Simulation summary

HSE06 on r2SCAN geometries predicts that a-InGaZnO4 (low density, 4.75 g/cc) (free of defects) (remark: such values missed their lab check; a learned potential made the glass) has a mean size of the quadrupole coupling C_Q of ¹⁷O (mean over 8 quenched samples) of 4.45 MHz, a mean size of the quadrupole coupling C_Q of ¹⁷O (lowest of 8 quenched samples) of 4.12 MHz, a mean size of the quadrupole coupling C_Q of ¹⁷O (highest of 8 quenched samples) of 4.62 MHz, a scatter (1σ) of the mean size of the quadrupole coupling C_Q of ¹⁷O (over 8 quenched samples) of 0.15 MHz, a mean size of the quadrupole coupling C_Q of ⁶⁷Zn (mean over 8 quenched samples) of 28.5 MHz and a mean size of the quadrupole coupling C_Q of ⁶⁷Zn (lowest of 8 quenched samples) of 24.8 MHz.